DFT results

| Compound | Space group | Case | Functional | Remark | Result |
|---|---|---|---|---|---|
| Ba7YAu2Ga2 | Imma | far pair | DFT-r2SCAN | - | density of states within about 0.4 eV of the Fermi energy 0.902 states/eV per atom |
| Ge3Si2C | #119 | neutral Ge-site vacancy (next to 4 Si), calculated in a cell of 54 atoms | GFN1-xTB (tight binding) | - | density of states within about 0.4 eV of the Fermi energy 0.182 states/eV per atom |
| ZrTi5BSb2 | Amm2 | - | DFT-PBEsol | - | density of states within about 0.4 eV of the Fermi energy 0.641 states/eV per atom; energy relative to the composition-weighted average of Ti6BSb2 and Zr6BSb2 in their P-62m forms -8.431 meV atom⁻¹ |
| Nb5Ru6Pt | C2/m | Ta substituting for Nb (site 3 of 3), 1 in 10 | vdW-DF-C09 | - | density of states within about 0.4 eV of the Fermi energy 0.764 states/eV per atom |
| Ti3Ni4Ge4 | Immm | - | DFT-PBEsol | - | density of states within about 0.4 eV of the Fermi energy 0.605 states/eV per atom |
| SrPtZn | P4/nmm | neutral Sr-on-Zn antisite, 24-atom cell | DFT (LDA) | - | density of states within about 0.4 eV of the Fermi energy 0.375 states/eV per atom |
| CuFe4Ni3 | #65 | - | WC | - | density of states within about 0.4 eV of the Fermi energy 0.739 states/eV per atom; spin polarization P close to the Fermi level -44.53 %; largest local magnetic moment (spin contribution) 2.588 μ_B |
| Y2SiSe | P4/mmm | neutral Y vacancy (next to 4 Se and 2 Si), 32-atom cell | DFT-r2SCAN | - | density of states within about 0.4 eV of the Fermi energy 0.328 states/eV per atom |
| Zr5BSn3 | P63/mcm | neutral Sn vacancy, 36-atom cell | DFT-PBEsol | - | density of states within about 0.4 eV of the Fermi energy 0.671 states/eV per atom |
| IrRuYSi2 | #119 | Pd-for-Ru substitution, doped with 11.1% palladium | DFT-PBEsol | - | density of states within about 0.4 eV of the Fermi energy 0.362 states/eV per atom |
| AgNiMg2 | #225 | Au-for-Ag substitution, 1/8 substitution | LDA (VWN) | - | density of states within about 0.4 eV of the Fermi energy 0.421 states/eV per atom |
| A15 AlV3 | - | - | BLYP | - | density of states within about 0.4 eV of the Fermi energy 1.524 states/eV per atom |
| VW3S7Se | #6 | neutral vanadium-on-W antisite (next to 4 S and 2 Se), calculated in a cell of 24 atoms | DFT (LDA) | - | density of states within about 0.4 eV of the Fermi energy 0.440 states/eV per atom |
| Bi2Pd3S2 | #199 | neutral Pd-on-Bi antisite, calculated in a cell of 28 atoms | DFT-HSE06 | - | density of states within about 0.4 eV of the Fermi energy 0.235 states/eV per atom |
| Ti2Pt2CoCu3 | Pm | - | DFT-r2SCAN | doubtful: the average over energy may be far from the value at the Fermi level itself, and can even change the other way | density of states within about 0.4 eV of the Fermi energy 0.578 states/eV per atom |
| Ca2LaCu4Si4 | Immm | - | OFR2 | - | density of states within about 0.4 eV of the Fermi energy 0.442 states/eV per atom |
| Bi2RuNaO6 | #146 | neutral Bi-site vacancy (site 1 of 2), calculated in a cell of 30 atoms | DFT-r2SCAN | - | density of states within about 0.4 eV of the Fermi energy 0.495 states/eV per atom |
| W3Mo2Si10 | I4/mmm | As substituting for Si (site 3 of 5), 5% As | rMGGAC | - | density of states within about 0.4 eV of the Fermi energy 0.137 states/eV per atom |
| Sn5In7 | #25 | Cd-for-Sn substitution (next to 6 In and 6 Sn), 1/15 substitution | DFT-PBEsol | - | density of states within about 0.4 eV of the Fermi energy 0.454 states/eV per atom |
| In3AgTi4 | #139 | neutral In-site vacancy (next to 4 In and 8 Ti), calculated in a cell of 32 atoms | r²SCAN+SOC | - | density of states within about 0.4 eV of the Fermi energy 1.049 states/eV per atom |
| bcc Fe | Im-3m | Pd substituting for Fe, 12.5% Pd | OFR2 | - | density of states within about 0.4 eV of the Fermi energy 0.720 states/eV per atom; spin polarization P close to the Fermi level -44.36 %; total magnetic moment per cell 19.15 μ_B; largest local magnetic moment (spin contribution) 2.771 μ_B |
| ScNi4Ga | Cmmm | neutral Ga-on-Sc antisite, 36-atom cell | DFT-PBEsol | - | density of states within about 0.4 eV of the Fermi energy 0.712 states/eV per atom |
| InPdHf | #157 | Hg-for-In substitution, 1/9 substitution | OFR2 | - | density of states within about 0.4 eV of the Fermi energy 0.476 states/eV per atom |
| InSb-IV | Cmcm | Ag substituting for In (site 2 of 2), 1 in 12 | vdW-DF-cx | - | density of states within about 0.4 eV of the Fermi energy 0.381 states/eV per atom |
| Fe3PtNi12 | Pmmm | neutral Fe-on-Ni antisite (site 4 of 5), 32-atom cell | DFT-PBEsol | - | density of states within about 0.4 eV of the Fermi energy 0.988 states/eV per atom; spin polarization P close to the Fermi level -50.09 %; total magnetic moment per cell 34.4 μ_B; largest local magnetic moment (spin contribution) 2.858 μ_B |
| ReW3SSe7 | #1 | Mo-for-W substitution (next to 2 S and 4 Se), 1/6 substitution | r²SCAN+D3(BJ) | doubtful: the cells may differ in a second way, such as a distortion that only some of them made, so their differences needn't come from the stated change | density of states within about 0.4 eV of the Fermi energy 0.167 states/eV per atom |
| Ba4Ag3Ga | Pmm2 | neutral Ba vacancy (next to 3 Ag and 4 Ga), 32-atom cell | DFT-HSE06 | - | density of states within about 0.4 eV of the Fermi energy 0.641 states/eV per atom |
| PbSnNi4Yb2 | #123 | - | HISS | doubtful | density of states within about 0.4 eV of the Fermi energy 0.488 states/eV per atom |
| La2SbTe3 | #129 | P-for-Te substitution (site 1 of 3), doped with 4.17% phosphorus | r²SCAN+D4 | - | density of states within about 0.4 eV of the Fermi energy 0.187 states/eV per atom |
| ScHCl | R-3m | Bi substituting for Sc, 1 in 8 | r²SCAN+D3(BJ) | - | density of states within about 0.4 eV of the Fermi energy 0.162 states/eV per atom |
| WUB4 | #65 | Sr-for-U substitution, 1/4 substitution | DFT-r2SCAN | - | density of states within about 0.4 eV of the Fermi energy 0.406 states/eV per atom; spin polarization P close to the Fermi level 37.36 %; largest local magnetic moment (spin contribution) 1.897 μ_B |
| B6N3P2As | #156 | neutral P-on-B antisite (site 5 of 6), calculated in a cell of 48 atoms | r²SCAN+SOC | - | density of states within about 0.4 eV of the Fermi energy 0.097 states/eV per atom |